An isolated sheet of Ag2TeI6 in P-31m (4L) was studied in r2SCAN, where its IP equals 6.00 eV.